## Au2Pt (Immm)
DFT-r2SCAN results
density of states within about 0.2 eV of the Fermi level: 0.370 states/eV per atom
mean Fermi velocity: 8.450 10⁵ m/s
Drude plasma energy (mean over directions): 6.838 eV
resistivity times mean free path, ρλ (mean over directions): 10.01 10⁻¹⁶ Ω m²

## Ta5Mo2 (I4/mmm)
optB86b-vdW results
density of states within about 0.2 eV of the Fermi level: 1.014 states/eV per atom

## Si2CGe (P-4m2), uniaxial [100] strain of -0.5%
WC results
density of states within about 0.2 eV of the Fermi level: 0.100 states/eV per atom

## V2MoSi (P4_2/mmc)
DFT-r2SCAN results
density of states within about 0.2 eV of the Fermi level: 0.618 states/eV per atom

## V5Mo (C2/m)
OFR2 results
density of states within about 0.2 eV of the Fermi level: 1.449 states/eV per atom

## Sn2TaSe4Te2 (P3m1)
DFT (LDA) results
density of states within about 0.2 eV of the Fermi level: 0.406 states/eV per atom

## IrAl3 (Pm-3n)
DFT-HSE06 results
density of states within about 0.2 eV of the Fermi level: 0.119 states/eV per atom

## Fe2CoPd3 (P2/m)
DFT-PBEsol results
density of states within about 0.2 eV of the Fermi level: 0.863 states/eV per atom
spin polarisation near the Fermi level: -67.12 %
largest spin moment on one atom: 2.922 μB

## Ca2AuCu3 (Cm), at the lattice parameters of Ca2AuZn3
HSEsol+SOC results
density of states within about 0.2 eV of the Fermi level: 0.339 states/eV per atom

## NbGe (P63/mmc)
HISS+SOC results
density of states within about 0.2 eV of the Fermi level: 0.782 states/eV per atom
mean Fermi velocity: 4.548 10⁵ m/s

## CuAuIn4 (P4/mmm)
DFT-PBEsol results
density of states within about 0.2 eV of the Fermi level: 0.338 states/eV per atom

## TiTaGaC (P-3m1), under biaxial strain of +3% in the (0001) plane, other dimensions fixed
DFT-r2SCAN results
density of states within about 0.2 eV of the Fermi level: 0.320 states/eV per atom
energy relative to the unstrained cell: 31.74 meV/atom
mean in-plane stress, positive in tension: 11.39 GPa

## Sc3Ru2Cu (P4/mmm), on the lattice of Ti3Ru2Cu
DFT (LDA) results
density of states within about 0.2 eV of the Fermi level: 0.562 states/eV per atom

## δ-AuSn (P63/mmc), +1% uniaxial strain along [0001], other dimensions held
GAM results
density of states within about 0.2 eV of the Fermi level: 0.389 states/eV per atom
mean Fermi velocity: 10.62 10⁵ m/s
energy relative to the unstrained cell: 0.588 meV/atom
uniaxial stress, positive in tension: 0.786 GPa

## CaAgIn2 (R3m)
DFT-HSE06 results
density of states within about 0.2 eV of the Fermi level: 0.308 states/eV per atom
mean Fermi velocity: 9.148 10⁵ m/s

## Rh2NiInB (P4/mmm)
DFT-r2SCAN results
remark: doubtful: the average over energy may be far from the value at the Fermi level itself, and can even change the other way
density of states within about 0.2 eV of the Fermi level: 0.185 states/eV per atom